DFT results

[r2SCAN+rVV10] O dangling bond on a single Si with the O exchanged for F, near the interface of amorphous SiO2 deposited on monolayer MoS2, 1.5 angstroms inside the SiO2 (amorphous) from interface 1 (remark: one site in one model; not checked against measurements): passivation reaction energy (negative if exothermic) exchanging atoms with F2 molecules and O2 molecules (Fermi level at mid-gap of monolayer MoS2) = -2.53 eV